At the PBEsol level, tetragonal RbMgAgTe2 (#119) shows an elastic constant C33 of 35.39 GPa, an elastic constant C44 of 8.10 GPa, a Poisson's ratio (Hill average) of 0.296, a longitudinal speed of sound in a polycrystal of 2.718 km/s, a transverse speed of sound in a polycrystal of 1.462 km/s and an elastic Debye temperature of 155.0 K.